1. diamond cubic Si in Fd-3m, S on Si's site next to Se on Si's site, charge +1, spin 1/2, about C3v symmetry, nucleus: Si with 4 Si at 2.35 to 2.36 Å, 3.86 Å from the atom with the most spin, mean of 3 alike: HSE (remark: probably depends on the cell's size; sensitive to the k-mesh; the isotropic part lacks core polarization) isotropic ²⁹Si hyperfine coupling a -14.8 MHz, axial ²⁹Si hyperfine coupling b (A∥ = a + 2b) -0.46 MHz
2. 3C-silicon carbide, Rh_Si, 3C polytype, charge -1, spin 1, about Cs symmetry, nucleus: Si with 4 C at 1.87 to 1.90 Å, 3.08 Å from the atom with the most spin, mean of 2 alike: PBEsol on HSE06 geometries (remark: the ground state is unsure; the isotropic part lacks core polarization) isotropic ²⁹Si hyperfine coupling a -0.28 MHz, axial ²⁹Si hyperfine coupling b (A∥ = a + 2b) -0.21 MHz